The (10-10) surface of Sc3Pd2Cu (P-3m1) (8.0 Å film) was studied in r²SCAN, where its E_surf equals 1.46 J m⁻².
Within PET-OMAD-S (machine-learned potential), the (10-11) surface of W6Ag (R-3) (7.8 Å film) is found to have an E_surf of 3.29 J m⁻².